Crystal & Space group & System & Functional & Calculated band gap [eV] \\
\hline
α-O & C2/m & under biaxial strain of -4.5% in the (100) plane & LDA & 0.7 \\